Calculated properties

## SiH4 adsorbed on an IrSi(011) slab (axes b < a < c), Si-terminated and precovered with 8.9 Cl per nm², 1.57 nm² cell
rev-vdW-DF2 results
Bader charge on the adsorbate (net): 0.01 e
ΔWF on adsorption: 0.00 eV
wavenumber of the stiffest harmonic adsorbate mode: 2180 cm⁻¹

## CHCHCCO on Ir(100)
rev-vdW-DF2 results
Bader charge on the adsorbate (net): -0.57 e
ΔΦ_ads at an area of 1.19 nm² per adsorbate: -0.10 eV
wavenumber of the stiffest harmonic adsorbate mode: 3016 cm⁻¹

## adsorbed Ta(CH2)(CH3) on ε-TaN(10-11) (N termination)
rev-vdW-DF2 results
remark: some starts fell apart, so it may be short-lived
Bader charge on the adsorbate (net): 0.01 e
ΔΦ_ads at an area of 1.12 nm² per adsorbate: -0.65 eV
wavenumber of the stiffest harmonic adsorbate mode: 2945 cm⁻¹

## HI adsorbed on Mo(110) precovered with 2.3 acac per nm², 1.75 nm² cell, acac: acetylacetonate
rev-vdW-DF2 results
remark: the layer has a lower arrangement that the search missed
Bader charge on the adsorbate (net): -0.08 e
ΔWF on adsorption: -0.02 eV
wavenumber of the stiffest harmonic adsorbate mode: 1644 cm⁻¹

## SF6 on Si(111) terminated by one Cl atom per surface Si atom, coverage 0.87 per nm², intact
r2SCAN+rVV10 results
Bader charge on the adsorbate (net, positive for electron loss): -0.01 e
vacuum energy level shift on adsorption: 0.00 eV

## CH2C(O)CHCCH on Al-terminated NiAl(100)
rev-vdW-DF2 results
Bader charge on the adsorbate (net): -3.38 e
ΔΦ_ads at an area of 1.0 nm² per adsorbate: -0.27 eV
wavenumber of the stiffest harmonic adsorbate mode: 3075 cm⁻¹

## adsorption structure of Si2Cl6 on bare, non-hydroxylated m-HfO2(001), coverage 0.95 per nm², intact
r2SCAN+rVV10 results
remark: the surface is metastable, as it has a lower form; at best metastable, as a reacted form is lower in r2SCAN+rVV10
Bader charge on the adsorbate (net, positive for electron loss): 0.18 e
vacuum energy level shift on adsorption: 0.58 eV

## H adatom on Al/Rh-terminated RhAl(110) with 3.0 N(CH3)2 per nm² preadsorbed, 1.01 nm² cell
rev-vdW-DF2 results
Bader charge on the adsorbate (net): -0.20 e
ΔWF on adsorption: 0.03 eV
wavenumber of the stiffest harmonic adsorbate mode: 1776 cm⁻¹